DFT results

r2SCAN shifted to the HSE06 gap run on K4B10O19H4 in C2/c finished: long-wavelength index of refraction = 1.53, ε∞ = 2.33, index of refraction n for 589 nm light = 1.54, birefringence in the long-wavelength limit = 0.042, birefringence at a wavelength of 589 nm = 0.043, Abbe number = 87
r2SCAN+rVV10 shifted to the HSE06 gap run on C17H17N3O2 in Pc finished: long-wavelength index of refraction = 1.84, ε∞ = 3.37, index of refraction n for 589 nm light = 1.92, birefringence in the long-wavelength limit = 0.289, birefringence at a wavelength of 589 nm = 0.387, Abbe number = 12